At the HSE06@PBE level, Hf2ZrSnO8 (space group P1) shows a calculated band gap of 5.25 eV. According to DFT (r2SCAN), a neutral Zn-on-Cd antisite (ZnCd) (site 2 of 2) in CdZn3O4 (space group P3m1) (vs. pure elements, 48 atoms/cell) has a defect formation energy of -1.20 eV. At the r2SCAN+rVV10 level, a (0001) thin film of LaAl3 (roughly 9 Å in thickness, outermost Al sites occupied by Au) shows a density of states within about 0.2 eV of the Fermi level of 0.605 states/eV per atom. At the DFT (PBEsol) level, Cu2InAlO4 (space group P2/m) (under -0.8% of biaxial strain in the (001) plane ({0001} on the underlying hexagonal axes)) shows a calculated widest gap near the Fermi level of 0.916 eV and a calculated gap between filled and empty levels of 0.916 eV.